Simulation summary

elpasolite cesium sodium iron chloride was studied in vdW-DF2, where its ΔHf equals -1.81 eV/atom.